| crystal | symmetry | system | method | remark | energy of formation [eV] |
|---|---|---|---|---|---|
| GaAl2As3 | Cm | neutral arsenic vacancy (V_As) (site 1 of 6), 36-atom cell, from the pure elements | DFT-r2SCAN | - | 4.40 |
| CoNi3Si8 | Pmmm | neutral nickel vacancy (V_Ni) (site 2 of 2), 24-atom cell, from the pure elements | DFT-PBE | doubtful: it includes the strain energy of another functional's geometry | 2.29 |
| Nb2O5 | - | neutral oxygen vacancy (V_O) (site 4 of 5) in a sheet, 28-atom cell, O-rich | DFT-PBEsol | - | 5.07 |
| zinc-blende BeSe | - | neutral hydrogen interstitial (H_i), 54-atom cell, Se-rich | PET-OMat-S (machine-learned potential) | - | 2.18 |
| MgIn2 | C2/m | neutral magnesium vacancy (V_Mg), 27-atom cell, In-rich | PET-OMAD-S (machine-learned potential) | - | 0.34 |
| rhombohedral BiFeO3 | R3c | neutral bismuth vacancy (V_Bi), 30-atom cell, from the pure elements | DFT-PBE | - | 3.58 |
| Hf3ZrC2N2 | I4/mmm | neutral zirconium vacancy (V_Zr), 32-atom cell, from the pure elements | PET-OMat-S (machine-learned potential) | - | 4.38 |
| ZrNbC2 | R-3m | neutral Zr vacancy, 28-atom cell, from the pure elements | LAK | doubtful: it includes the strain energy of another functional's geometry | 6.10 |
| TeSe | C2 | neutral oxygen interstitial (O_i), 36-atom cell, Se-rich | DFT-r2SCAN | doubtful: it includes the strain energy of another functional's geometry | -0.53 |
| Sn2S2SeTe | P3m1 | neutral tin vacancy (V_Sn) (next to 3 S and 3 Se), 24-atom cell, from the pure elements | MACE-MPA-0 (machine-learned potential) | doubtful: it includes the strain energy of another functional's geometry | 2.95 |
| LaBC | I4mm | neutral boron vacancy (V_B), 24-atom cell, from the pure elements | r²SCAN+D4 | - | 0.90 |
| MgZnSn2O6 | R3 | neutral oxygen vacancy (V_O) (site 1 of 2), 40-atom cell, from the pure elements | DFT (LDA) | doubtful: it includes the strain energy of another functional's geometry | 4.16 |
| In6GaAs7 | P1 | neutral gallium self-interstitial (Ga_i), 28-atom cell, from the pure elements | PET-OMAD-S (machine-learned potential) | - | 1.54 |
| SrScIr4 | F-43m | neutral strontium vacancy (V_Sr), 24-atom cell, from the pure elements | DFT-PBE | doubtful: it includes the strain energy of another functional's geometry | 1.45 |
| ordered In0.2Al0.8N | R-3m | neutral aluminum vacancy (V_Al) (site 2 of 2), 40-atom cell, from the pure elements | DFT-PBEsol | doubtful | 7.89 |
| TaGe2 | P3212 | neutral carbon interstitial (C_i), 27-atom cell, Ta-rich | DFT-r2SCAN | - | 3.66 |